Within r²SCAN+rVV10, monoclinic VMnTe₄ (space group P2/m) is found to have a Mn 3d projected DOS at the Fermi level (states/eV per Mn atom) of 0.16, a V 3d projected DOS at the Fermi level (states/eV per V atom) of 0.62, a Te 5s projected DOS at the Fermi level (states/eV per Te atom) of 0.007 and a Te 5p projected DOS at the Fermi level (states/eV per Te atom) of 0.29.

trigonal Pd₂AcLiGe₂ (space group P-3m1) was studied in DFT (r2SCAN), where its Ac 6d projected DOS at the Fermi level (states/eV per Ac atom) equals 0.59, its Ac 5f projected DOS at the Fermi level (states/eV per Ac atom) equals 0.11, its Pd 4d projected DOS at the Fermi level (states/eV per Pd atom) equals 0.25, its Ge 4s projected DOS at the Fermi level (states/eV per Ge atom) equals 0.034 and its Ge 4p projected DOS at the Fermi level (states/eV per Ge atom) equals 0.45.

monoclinic Mn₂SrPN₂ (space group P2₁) was studied in DFT (r2SCAN), where its Sr 4d projected DOS at the Fermi level (states/eV per Sr atom) equals 0.077, its Mn 3d projected DOS at the Fermi level (states/eV per Mn atom) equals 0.37, its P 3p projected DOS at the Fermi level (states/eV per P atom) equals 0.079 and its N 2p projected DOS at the Fermi level (states/eV per N atom) equals 0.075.

YbCuW2O8 (space group P2/c) was studied in DFT (r2SCAN), where its Yb 5d projected DOS at the Fermi level (states/eV per Yb atom) equals 0.015, its Yb 4f projected DOS at the Fermi level (states/eV per Yb atom) equals 3.89, its Cu 3d projected DOS at the Fermi level (states/eV per Cu atom) equals 1.80, its W 5d projected DOS at the Fermi level (states/eV per W atom) equals 0.11 and its O 2p projected DOS at the Fermi level (states/eV per O atom) equals 0.060.

tetragonal RuMgY₂ (space group P4/mmm) was studied in DFT (r2SCAN), where its Y 4d projected DOS at the Fermi level (states/eV per Y atom) equals 0.54 and its Ru 4d projected DOS at the Fermi level (states/eV per Ru atom) equals 0.41.

rhombohedral Zn₁₂Au₅Ca₂ (space group R-3m) was studied in DFT (r2SCAN), where its Ca 3d projected DOS at the Fermi level (states/eV per Ca atom) equals 0.57, its Au 5d projected DOS at the Fermi level (states/eV per Au atom) equals 0.064 and its Zn 3d projected DOS at the Fermi level (states/eV per Zn atom) equals 0.006.

La2RuAgC (space group P4/mmm) was studied in DFT (r2SCAN), where its La 5d projected DOS at the Fermi level (states/eV per La atom) equals 0.59, its La 4f projected DOS at the Fermi level (states/eV per La atom) equals 0.058, its Ru 4d projected DOS at the Fermi level (states/eV per Ru atom) equals 0.49, its Ag 4d projected DOS at the Fermi level (states/eV per Ag atom) equals 0.048 and its C 2p projected DOS at the Fermi level (states/eV per C atom) equals 0.17.

Within DFT (r2SCAN), tetragonal IrMoNb₂ (space group P4/mmm) is found to have a Nb 4d projected DOS at the Fermi level (states/eV per Nb atom) of 0.78, a Mo 4d projected DOS at the Fermi level (states/eV per Mo atom) of 0.27 and an Ir 5d projected DOS at the Fermi level (states/eV per Ir atom) of 0.77.